Calculated properties

CaCuO2 (P4/mmm), Nb substituting for Ca, 1 in 8 | r2SCAN | mean density of states in a window of roughly ±0.4 eV centred on EF: 0.195 states/eV per atom